- monoclinic HfO$_2$, Mg substitutional on Hf, charge 0: DFT (r2SCAN) (remark: such values missed their lab check) O 1s ΔBE (initial state, defective minus perfect crystal, 2-atom average at 2.0 Å from the defect center) -0.48 eV, initial-state O 1s BE shift vs. pristine bulk (one atom at 2.1 Å from the defect center, lower-valued of 2 distinct environments there) -0.32 eV, O 1s BE(defective) − BE(pristine), initial state only, single atom, higher-valued of 2 kinds of site at 2.1 Å from the defect centre 1.99 eV, initial-state ΔBE(O 1s) w.r.t. perfect crystal (one atom at r = 2.3 Å from defect center, 3rd highest value of 3 site types at this r) -0.41 eV, initial-state O 1s core-level shift (ΔBE) from pristine bulk for one atom in the shell 2.3 Å from the defect center, ranked 2nd of the shell's 3 site classes by decreasing value -0.18 eV, O 1s binding energy shift from the defect-free crystal in the initial-state approximation, for one atom 2.3 Å from the defect centre (highest value of 3 site types at this distance) 2.36 eV
- alpha-quartz O$_2$Si (No. 154), Al–C defect pair (Al$_\text{Si}$–C$_\text{Si}$), charge -1: DFT (r2SCAN) (remark: such values missed their lab check) ΔE$_B$(O 1s) w.r.t. perfect bulk (initial-state approx., 1 atom, 2.8 Å from defect center) -2.05 eV, ΔE$_B$(Si 2p) w.r.t. perfect bulk (initial-state approx., 1 atom, 3.2 Å from defect center) -0.53 eV, ΔE$_B$(O 1s) w.r.t. perfect bulk (initial-state approx., 1 atom, 3.3 Å from defect center) -1.00 eV, initial-state Si 2p BE shift vs. pristine bulk (one atom at 3.5 Å from the defect center, lower-valued of 2 distinct environments there) -1.34 eV, Si 2p BE(defective) − BE(pristine), initial state only, single atom, higher-valued of 2 kinds of site at 3.5 Å from the defect centre -0.47 eV, initial-state Si 2p BE shift vs. pristine bulk (one atom at 3.8 Å from the defect center, lower-valued of 2 distinct environments there) -1.23 eV
- beta-Ga2O3 (C2/m), Al on Ga's site next to F on O's site, charge +1, on the Ga site with 6 O at 1.94 to 2.07 Å and the O site with 3 Ga at 1.84 to 1.94 Å: DFT (r2SCAN) (remark: such values missed their lab check) initial-state O 1s BE shift vs. pristine bulk (one atom at 3.2 Å from the defect center, lower-valued of 2 distinct environments there) 0.27 eV, O 1s BE(defective) − BE(pristine), initial state only, single atom, higher-valued of 2 kinds of site at 3.2 Å from the defect centre 0.47 eV, ΔE$_B$(O 1s) w.r.t. perfect bulk (initial-state approx., 1 atom, 3.8 Å from defect center) 0.55 eV, ΔE$_B$(O 1s) w.r.t. perfect bulk (initial-state approx., 1 atom, 4.0 Å from defect center) 0.47 eV
- InGaZnO4 (P2/m), Hf on In's site next to interstitial F, Ga and Zn ordered in rows, charge 0, on the In site with 6 O at 2.17 to 2.23 Å: DFT (r2SCAN) (remark: such values missed their lab check) O 1s ΔBE (initial state, defective minus perfect crystal, 2-atom average at 1.9 Å from the defect center) -0.45 eV, ΔE$_B$(O 1s) w.r.t. perfect bulk (initial-state approx., 1 atom, 2.1 Å from defect center) -0.19 eV, ΔE$_B$(O 1s) w.r.t. perfect bulk (initial-state approx., 1 atom, 2.2 Å from defect center) 0.13 eV, ΔE$_B$(O 1s) w.r.t. perfect bulk (initial-state approx., 1 atom, 3.0 Å from defect center) -0.14 eV, initial-state O 1s BE shift vs. pristine bulk (one atom at 3.1 Å from the defect center, lower-valued of 2 distinct environments there) -0.37 eV, O 1s BE(defective) − BE(pristine), initial state only, 2-atom mean for the higher-valued of 2 kinds of site at 3.1 Å from the defect centre -0.23 eV
- HfZrO4 (Pc), Al on Zr's site next to interstitial H, polar orthorhombic phase, Hf and Zr in alternate (001) planes, charge 0: DFT (r2SCAN) (remark: such values missed their lab check) ΔE$_B$(O 1s) w.r.t. perfect bulk (initial-state approx., 1 atom, 1.1 Å from defect center) 1.07 eV, ΔE$_B$(O 1s) w.r.t. perfect bulk (initial-state approx., 1 atom, 2.0 Å from defect center) -0.32 eV, ΔE$_B$(O 1s) w.r.t. perfect bulk (initial-state approx., 1 atom, 2.2 Å from defect center) -0.46 eV, ΔE$_B$(O 1s) w.r.t. perfect bulk (initial-state approx., 1 atom, 2.3 Å from defect center) -0.37 eV, ΔE$_B$(O 1s) w.r.t. perfect bulk (initial-state approx., 1 atom, 2.4 Å from defect center) -0.22 eV, ΔE$_B$(O 1s) w.r.t. perfect bulk (initial-state approx., 1 atom, 2.5 Å from defect center) -0.19 eV
- m-O$_2$Zr, Pt substitutional on Zr, charge 0: DFT (r2SCAN) (remark: such values missed their lab check) initial-state ΔBE(O 1s) w.r.t. perfect crystal (one atom at r = 2.0 Å from defect center, 3rd highest value of 3 site types at this r) 0.41 eV, initial-state O 1s BE shift vs. pristine bulk (2-atom average, 2.0 Å from defect center, 2nd highest value of 3 site types there) 0.67 eV, O 1s binding energy shift from the defect-free crystal in the initial-state approximation, for one atom 2.0 Å from the defect centre (highest value of 3 site types at this distance) 0.90 eV, initial-state O 1s BE shift vs. pristine bulk (one atom at 2.1 Å from the defect center, lower-valued of 2 distinct environments there) 0.23 eV, O 1s BE(defective) − BE(pristine), initial state only, single atom, higher-valued of 2 kinds of site at 2.1 Å from the defect centre 0.38 eV, ΔE$_B$(O 1s) w.r.t. perfect bulk (initial-state approx., 1 atom, 2.9 Å from defect center) -0.65 eV
- bixbyite In2O3 (Ia-3), interstitial H next to interstitial O, charge +1: DFT (r2SCAN) (remark: such values missed their lab check) initial-state O 1s BE shift vs. pristine bulk (one atom at 3.3 Å from the defect center, lower-valued of 2 distinct environments there) 0.27 eV, O 1s BE(defective) − BE(pristine), initial state only, single atom, higher-valued of 2 kinds of site at 3.3 Å from the defect centre 0.35 eV, ΔE$_B$(O 1s) w.r.t. perfect bulk (initial-state approx., 1 atom, 3.5 Å from defect center) 0.44 eV, ΔE$_B$(O 1s) w.r.t. perfect bulk (initial-state approx., 1 atom, 3.6 Å from defect center) 0.38 eV, ΔE$_B$(O 1s) w.r.t. perfect bulk (initial-state approx., 1 atom, 3.7 Å from defect center) 0.63 eV
- corundum (Al$_2$O$_3$), Ge–H defect pair (Ge$_\text{Al}$–H$_\text{i}$), charge -2: DFT (r2SCAN) (remark: such values missed their lab check) O 1s ΔBE (initial state, defective minus perfect crystal, 3-atom average at 2.0 Å from the defect center) -1.24 eV, O 1s ΔBE (initial state, defective minus perfect crystal, 3-atom average at 2.6 Å from the defect center) -0.79 eV, O 1s ΔBE (initial state, defective minus perfect crystal, 3-atom average at 3.2 Å from the defect center) -1.73 eV, ΔE$_B$(O 1s) w.r.t. perfect bulk (initial-state approx., 1 atom, 4.2 Å from defect center) -0.93 eV